Calculated properties

Task: estimate the HSE06 result for the (100) surface of Co2ZrGe2 (No. 139) (3.8-Å-thick slab).
Answer: calculated band gap 0.00 eV

Q: What does LDA give for the (110) surface of Ni4AgAl5 (No. 123) (8.1-Å-thick slab)?
A: The calculated band gap is 0.00 eV.

Q: What does HSE06 give for the (110) surface of CuI2Br (P21/m) (11.2 Å film) (remark: doubtful: the run may have ended in a false, metastable or unconverged electronic or spin state)?
A: The calculated band gap is 0.00 eV.

Task: estimate the vdW-DF2 result for the (11-20) surface of IrRhNi2Al4 (No. 166) (4.2-Å-thick slab).
Answer: calculated band gap 0.00 eV